DFT results

| crystal | symmetry | theory | theoretical direct gap E$_g$,dir [eV] |
|---|---|---|---|
| F (elemental fluorine) | #217 | rev-vdW-DF2 | 2.374 |